Computed values

Within DD-r2SCANH with spin-orbit coupling, zincblende ZnSe (F-43m) is found to have a calculated band gap of 2.68 eV. In the lab, ZnSe (F-43m) shows a band gap of 2.7 eV (bulk).
Within r²SCAN, SrTa2Ir2 (I4/mmm) is found to have a calculated band gap of 0.00 eV.
Ba2CaP2 (Cmcm) was studied in HSE06, where its calculated band gap equals 1.36 eV.
Within r²SCAN, Nb4Sn3 (I-43d) is found to have a calculated band gap of 0.00 eV.
2H-CuScO2 was studied in an optimally tuned hybrid with spin-orbit coupling, where its calculated band gap equals 4.25 eV. When CuScO2 (phase not stated) is measured, the optical gap is 3.3 eV.
Within HSE06, CaO3 (Aea2) is found to have a calculated band gap of 4.67 eV.
zincblende GaAs was studied in HSE06, where its calculated band gap equals 1.45 eV. Experimentally, GaAs (F-43m) has a band gap of 1.43 eV (bulk).
AlGeTe3 (P-31m) was studied in HSE06, where its calculated band gap equals 1.66 eV.